compound	space group	functional	remark	E_form [eV atom⁻¹]
Ti3Cu2Al2	I4mm, tetragonal	PBEsol	-	-0.3
CoMnCS	Pmn21, orthorhombic	optB86b-vdW	doubtful: it includes the strain energy of another functional's geometry	-0.1